Calculations on a (11-20)-oriented Nb<sub>4</sub>AlC<sub>2</sub>As surface in #187 (thickness t = 6.4 Å) with DFT-HSE06 (remark: doubtful: it includes the strain energy of another functional's geometry) yield a surface energy of 2.6 J/m². With DFT-HSE06, we obtain for a (010)-oriented IrPTe surface in #31 (thickness t = 14.7 Å) (remark: doubtful: it includes the strain energy of another functional's geometry) a surface energy of 1.4 J/m². With r2SCAN+SOC, we obtain for a (100)-oriented BaZn<sub>2</sub>Si<sub>2</sub> surface in #139 (thickness t = 8.9 Å) a surface energy of 0.8 J/m². With DFT-PBEsol, we obtain for a (0001)-oriented Pd<sub>2</sub>Ga<sub>2</sub>Al surface in #164 (thickness t = 10.3 Å) a surface energy of 1.3 J/m². With HSE12s, we obtain for the (110) surface of MgAg8Sn2 in C2/m (11.8 Å film) (remark: doubtful: it includes the strain energy of another functional's geometry) a surface energy of 0.8 J/m². Calculations on a (11-20)-oriented ordered Hg<sub>0.25</sub>Zn<sub>0.75</sub>S surface in #156 (thickness t = 5.8 Å) with DFT (LDA) (remark: doubtful: it includes the strain energy of another functional's geometry) yield a surface energy of 0.5 J/m². With DFT-r2SCAN, we obtain for the (010) surface of Bi4S5Se in C2/m (4.0 Å film) a surface energy of 0.2 J/m². With HISS, we obtain for a (100)-oriented Fe<sub>7</sub>Si surface in #139 (thickness t = 7.9 Å) (remark: doubtful: it includes the strain energy of another functional's geometry) a surface energy of 1.9 J/m². Calculations on a (110)-oriented RhNi<sub>3</sub>Al<sub>4</sub> surface in #123 (thickness t = 4.1 Å) with PET-OMat-S (machine-learned potential) yield a surface energy of 1.6 J/m². With DFT-r2SCAN, we obtain for the (11-20) surface of YHf2N3 in P-3m1 (9.7 Å film) a surface energy of 2.7 J/m². Calculations on a (010)-oriented NbP<sub>2</sub> surface in #12 (thickness t = 9.7 Å) with DFT-r2SCAN yield a surface energy of 1.9 J/m². With DFT-r2SCAN, we obtain for the (10-11) surface of ScFe6Ge6 in P6/mmm (3.8 Å film) (remark: not the ground state) a surface energy of 1.4 J/m². With DFT-HSE06, we obtain for a (001)-oriented Sc<sub>2</sub>BiO surface in #129 (thickness t = 8.3 Å) (remark: doubtful: it includes the strain energy of another functional's geometry) a surface energy of 0.5 J/m². Calculations on a (11-20)-oriented YScAl<sub>2</sub>N<sub>4</sub> surface in #160 (thickness t = 6.2 Å) with DFT-PBEsol yield a surface energy of 2.1 J/m². Calculations on a (100)-oriented MgHfZn surface in #129 (thickness t = 8.0 Å) with HSEsol+SOC (remark: doubtful: it includes the strain energy of another functional's geometry) yield a surface energy of 1.5 J/m². With HISS, we obtain for a (100)-oriented CaPdCuGa<sub>2</sub> surface in #119 (thickness t = 8.5 Å) (remark: doubtful: it includes the strain energy of another functional's geometry) a surface energy of 1.0 J/m². With DFT-r2SCAN, we obtain for a (11-20)-oriented Hf<sub>10</sub>Ga<sub>6</sub>N surface in #162 (thickness t = 7.9 Å) a surface energy of 2.1 J/m². With Stillinger-Weber (force field), we obtain for a (100)-oriented ordered Hg<sub>0.4</sub>Zn<sub>0.6</sub>Se surface in #44 (thickness t = 8.2 Å) a surface energy of 0.8 J/m². With DFT-HSE06, we obtain for the (11-20) surface of Pt2NiSi4 in R-3m (9.4 Å film) (remark: doubtful: it includes the strain energy of another functional's geometry) a surface energy of 1.4 J/m². With rSCAN, we obtain for a (010)-oriented Sc<sub>2</sub>Zr<sub>2</sub>O<sub>7</sub> surface in #12 (thickness t = 4.4 Å) (remark: doubtful: it includes the strain energy of another functional's geometry) a surface energy of 1.3 J/m². Calculations on a (100)-oriented RbCaSb surface in #129 (thickness t = 8.0 Å) with DFT-PBEsol yield a surface energy of 0.5 J/m². Calculations on a (100)-oriented ZrNiGe surface in #129 (thickness t = 13.3 Å) with DFT-r2SCAN yield a surface energy of 2.2 J/m². With DFT (LDA), we obtain for a (100)-oriented ScCoH<sub>3</sub> surface in #63 (thickness t = 6.9 Å) (remark: doubtful: it includes the strain energy of another functional's geometry) a surface energy of 1.9 J/m². With DFT-r2SCAN, we obtain for a (11-20)-oriented KPtF<sub>6</sub> surface in #148 (thickness t = 7.4 Å) a surface energy of 0.1 J/m².